Computed values

## interstitial H near the interface of amorphous ZrO2 on amorphous Al2O3, 2.8 Å into the amorphous ZrO2 from interface 1, bonded to 1 O at charge +1, bonded to 2 Zr at charge -1, Fermi level at the VBM of amorphous ZrO2, against H2 molecules
r2SCAN results
remark: one site in one model; the H stays a proton, with its electrons on the stack's own atoms; not checked against measurements
formation energy (charge 0): 1.21 eV

## N_O defect in a-In-Ga-Zn-O with a cation ratio of In:Ga:Zn = 4:1:1, fourfold O site in the pristine host with Ga at 1.98 Å and In at 2.11, 2.23 and 2.43 Å, E_F = E_C, ½N2 and ½O2 as references
HSE06 results
remark: a learned potential made the glass; not checked against measurements, and a related check on crystals missed; one site in one model
formation energy (charge +1): 5.66 eV
formation energy (charge -1): 4.41 eV

## Ta(CH3NCH2)(N(CH3)2)4 adsorbed on Si-terminated TaSi2(10-12)
rev-vdW-DF2 results
remark: this method missed its lab check
formation energy (against Ta(s), CH4(g), NH3(g) and H2(g)): 7.40 eV

## adsorbed WCl2 on Si-terminated tetragonal WSi2(112)
RPBE//rev-vdW-DF2 results
remark: the same calculation in rev-vdW-DF2 missed its lab check
formation energy (against W(s), HCl(g) and H2(g)): -1.71 eV

## AlHCp adsorbed on Al/Sc-terminated Al3Sc(111)
RPBE//rev-vdW-DF2 results
remark: the same calculation in rev-vdW-DF2 missed its lab check
formation energy (against Al(s), CH4(g) and H2(g)): 5.91 eV

## interstitial N2 molecule in 3:2:1 amorphous In-Ga-Zn oxide (ratio In:Ga:Zn), cavity-adjacent position occupied in the 0 charge state by molecular N2, both N atoms uncoordinated by metal, ε_F at the CBM, chemical potential taken from N2 gas
r2SCAN results
remark: a learned potential made the glass; not checked against measurements; without dispersion; one site in one model
formation energy (charge 0): 1.44 eV

## PH2 on the Al/Ir-terminated (110) surface of IrAl
RPBE//rev-vdW-DF2 results
remark: the same calculation in rev-vdW-DF2 missed its lab check
formation energy (against PH3(g) and H2(g)): -1.52 eV

## Mo(321) with adsorbed CCHCHCH(O)CC
RPBE//rev-vdW-DF2 results
remark: the same calculation in rev-vdW-DF2 missed its lab check
formation energy (against CH4(g), H2O(g) and H2(g)): 7.05 eV

## interstitial O near the Si4O5N2/Si(001) interface, 0.9 Å into the Si from interface 2, bonded to 2 Si at charge 0, Fermi level at the VBM of Si, against O2 molecules
r2SCAN results
remark: one site in one model; not checked against measurements
formation energy (charge 0): -4.47 eV

## Pt(111) with adsorbed Pt(CH2CHCH)
optB88-vdW//rev-vdW-DF2 results
remark: the same calculation in rev-vdW-DF2 missed its lab check
formation energy (against Pt(s), CH4(g) and H2(g)): 3.14 eV

## SiF2CH3 adsorbed on Si-terminated hexagonal MoSi2(10-11)
rev-vdW-DF2 results
remark: this method missed its lab check; some starts fell apart, so it may be short-lived
formation energy (against CH4(g), SiH4(g), HF(g) and H2(g)): -2.87 eV

## CH3N(CH2)CHCN(CH2)CH3 adsorbed on Ni-terminated δ-Ni2Si(100) (axes b < a < c)
RPBE//rev-vdW-DF2 results
remark: the same calculation in rev-vdW-DF2 missed its lab check
formation energy (against CH4(g), NH3(g) and H2(g)): 9.25 eV

## SiCl3* on Si-terminated C54-TiSi2(111) precovered with 8.8 Si*/nm², surface cell area 1.36 nm²
optB88-vdW//rev-vdW-DF2 results
remark: the same calculation in rev-vdW-DF2 missed its lab check on clean surfaces
formation energy (against HCl(g), SiH4(g) and H2(g)): -3.31 eV
change in adsorption energy from the clean surface (positive if weaker): 0.03 eV

## an O vacancy holding one H in amorphous In-Ga-Zn oxide (In:Ga:Zn = 5:1:6), mean over sites, Fermi level at the conduction band minimum, against ½O2 and ½H2
r2SCAN results
remark: a learned potential made the glass; not checked against measurements
formation energy (charge +1): 2.62 eV

## CO-precovered Rh(111) (6.0 CO per nm²) with adsorbed RhCl, surface cell area 1.01 nm²
RPBE//rev-vdW-DF2 results
remark: the same calculation in rev-vdW-DF2 missed its lab check on clean surfaces
formation energy (against Rh(s), HCl(g) and H2(g)): 0.67 eV
change in adsorption energy from the clean surface (positive if weaker): 0.14 eV

## F_O in amorphous In-Ga oxide (In:Ga = 1:2), O site originally coordinated by Ga (1.84 Å) and two In (2.11, 2.19 Å), E_F at the CBM, referenced to ½F2 and ½O2
HSE06 results
remark: a learned potential made the glass; not checked against measurements; one site in one model
formation energy (charge +1): -0.33 eV
formation energy (charge -1): 0.17 eV

## Cu(cod) adsorbed on Al-terminated θ-CuAl2(001), cod: 1,5-cyclooctadiene
optB88-vdW//rev-vdW-DF2 results
remark: the same calculation in rev-vdW-DF2 missed its lab check
formation energy (against Cu(s), CH4(g) and H2(g)): 7.07 eV

## F on O's site in amorphous In-Ga-Zn oxide (In:Ga:Zn = 2:3:1), at an O site originally bonded to Ga at 1.86 Å, Ga at 2.06 Å, In at 2.20 Å, In at 2.23 Å, Fermi level at the conduction band minimum, against ½F2 and ½O2
HSE06 results
remark: a learned potential made the glass; not checked against measurements; one site in one model
formation energy (charge +1): 0.08 eV

## C2H5 adsorbate on a Ni/Si-terminated NiSi(010) slab (bulk axes b < a < c)
RPBE//rev-vdW-DF2 results
remark: the same calculation in rev-vdW-DF2 missed its lab check
formation energy (against CH4(g) and H2(g)): 1.04 eV

## carbon interstitial (C_i) in the vicinity of the SiO2–4H-SiC(1-100) interface, 0.1 Å into the amorphous SiO2 from interface 1, bonded to 1 C + 1 O + 1 Si at charge +2, bonded to 1 C + 3 Si at charge -2, Fermi level at the VBM of 4H-SiC, against graphite
r2SCAN results
remark: one site in one model; not checked against measurements
formation energy (charge +2): 2.40 eV
formation energy (charge +1): 2.78 eV
formation energy (charge -1): 5.73 eV
formation energy (charge -2): 8.73 eV

## O-precovered Ru(0001) (11.8 O per nm²) with adsorbed NH2NH, surface cell area 1.02 nm²
r2SCAN+rVV10//rev-vdW-DF2 results
remark: the same calculation in rev-vdW-DF2 missed its lab check on clean surfaces
formation energy (against NH3(g) and H2(g)): 0.58 eV
change in adsorption energy from the clean surface (positive if weaker): 0.53 eV

## N_O defect in a-In-Ga-Zn-O with a cation ratio of In:Ga:Zn = 3:1:2, O site initially coordinated by four In (2.10, 2.18, 2.21, 2.27 Å), Fermi level at the CBM, chemical potentials from ½N2 and ½O2
HSE06 results
remark: a learned potential made the glass; not checked against measurements, and a related check on crystals missed; one site in one model; includes a lasting rearrangement of the glass
formation energy (charge +1): 5.36 eV

## self-trapped-hole peroxide state (q = +2) in a-In-Ga-Zn-O with In:Ga:Zn = 2:1:1, mean across valence-band-edge sites, ε_F at the CBM, defect-free film as reference
HISS results
remark: a learned potential made the glass; not checked against measurements, and a related check on crystals missed
formation energy (charge +2): 3.66 eV

## CH3N(CH2)CH2CHN(CH2)CH3 on the Co/Si-terminated (100) surface of CoSi
optB88-vdW//rev-vdW-DF2 results
remark: the same calculation in rev-vdW-DF2 missed its lab check
formation energy (against CH4(g), NH3(g) and H2(g)): 5.20 eV

## F on O's site in amorphous Ga2O3, at an O site originally bonded to Ga at 1.82 Å, Ga at 1.91 Å, Ga at 1.95 Å, Fermi level at the conduction band minimum, against ½F2 and ½O2
DD-PBE0 results
remark: a learned potential made the glass; not checked against measurements; one site in one model; the ion has left its site, so it's more like an interstitial near a neutral vacancy
formation energy (charge -1): 0.11 eV

## Ir(111) with adsorbed Ir(CH2CHCH)
rev-vdW-DF2 results
remark: this method missed its lab check
formation energy (against Ir(s), CH4(g) and H2(g)): 3.65 eV

## Cl_O defect in a-In-Ga-Zn-O with a cation ratio of In:Ga:Zn = 1:2:1, O site originally coordinated by Ga (1.86 Å) and two In (2.06, 2.16 Å), E_F at the CBM, referenced to ½Cl2 and ½O2
HSE06 (relaxed in HSE06) results
remark: a learned potential made the glass; not checked against measurements; one site in one model; may include the glass's own relaxation
formation energy (charge +1): 1.99 eV

## MoNI adsorbed on Mo/N-terminated β-Mo2N(001)
optB88-vdW//rev-vdW-DF2 results
remark: the same calculation in rev-vdW-DF2 missed its lab check
formation energy (against Mo(s), HI(g), NH3(g) and H2(g)): -1.65 eV

## interstitial O2 molecule in 10:1:1 amorphous In-Ga-Zn oxide (ratio In:Ga:Zn), site adjoining a void, optimized at q = 0 to O2 of spin multiplicity 3, one O with a 2.49 Å bond to Zn, the other with no M–O bond, ε_F at the CBM, chemical potential from O2 gas
HSE06 results
remark: a learned potential made the glass; not checked against measurements, and a related check on crystals missed; without dispersion; one site in one model
formation energy (charge 0): 1.05 eV

## interstitial hydrogen near the interface between amorphous SiO2 and the underlying amorphous InGaZnO4, site in a-InGaZnO4 at 4.0 Å from interface no. 2, bound to 1 O in the +1 state and to 1 Ga in the -1 state, Fermi energy at the a-InGaZnO4 valence band edge, vs. H2 molecules
HISS results
remark: one site in one model; not checked against measurements
formation energy (charge 0): 2.70 eV
formation energy (charge -1): 4.78 eV

## CH3C(CH2)NCCH3 adsorbate on CoSi2(111), Si-terminated
r2SCAN+rVV10//rev-vdW-DF2 results
remark: the same calculation in rev-vdW-DF2 missed its lab check
formation energy (against CH4(g), NH3(g) and H2(g)): 5.20 eV

## cyclo[C(CH3)(SiCl2)CHCHCHCH] adsorbed on Sc/Si-terminated ScSi(010) (axes c < a < b)
r2SCAN+rVV10//rev-vdW-DF2 results
remark: the same calculation in rev-vdW-DF2 missed its lab check; some starts fell apart, so it may be short-lived
formation energy (against CH4(g), SiH4(g), HCl(g) and H2(g)): 3.28 eV